Calculated properties

We ran rMS-RPBEl on TaW2Ru [F-43m] and found that its D(E) averaged from about 0.2 eV below to about 0.2 eV above E_F is 0.699 states/eV per atom and its mean Fermi speed is 4.237 10⁵ m/s.
When HRhTe2 [Pmn21] is calculated with PBEsol, the D(E) averaged from about 0.2 eV below to about 0.2 eV above E_F is 0.307 states/eV per atom.
We ran PBEsol on Mg4RhAu [P4/mmm] and found that its D(E) averaged from about 0.2 eV below to about 0.2 eV above E_F is 0.261 states/eV per atom, its VRH shear modulus G is 39.52 GPa, its Hill-averaged Young's modulus is 99.52 GPa, its c11 is 115.3 GPa, its c12 is 70.74 GPa and its c13 is 54.38 GPa.
When LaInSb2Te6 [Imm2] is calculated with HISS (remark: doubtful), the D(E) averaged from about 0.2 eV below to about 0.2 eV above E_F is 0.294 states/eV per atom.
We ran PBEsol on RuRhP [F-43m] and found that its D(E) averaged from about 0.2 eV below to about 0.2 eV above E_F is 0.968 states/eV per atom, its mean Fermi speed is 4.715 10⁵ m/s, its VRH shear modulus G is 78.77 GPa, its Hill-averaged Young's modulus is 214.8 GPa, its c11 is 498.0 GPa and its c12 is 145.0 GPa.
We ran PBEsol on Mn2OsSn [F-43m] (lattice fixed to that of Mn2FeSn) (remark: doubtful) and found that its D(E) averaged from about 0.2 eV below to about 0.2 eV above E_F is 0.421 states/eV per atom, its mean Fermi speed is 2.616 10⁵ m/s, its DOS spin polarization near E_F is 86.79 % and its largest on-site spin moment is 2.717 μ_B.
We ran SG4 on GeSi8C [R3m] (under 8 GPa pressure) and found that its D(E) averaged from about 0.2 eV below to about 0.2 eV above E_F is 0.111 states/eV per atom.
We ran PBEsol+SOC on YCuMnGe2 [I-4m2] (-1.5% strain applied along the [110] axis) and found that its D(E) averaged from about 0.2 eV below to about 0.2 eV above E_F is 0.517 states/eV per atom, its largest on-site spin moment is 3.064 μ_B and its maximum absolute local orbital moment is 0.013 μ_B.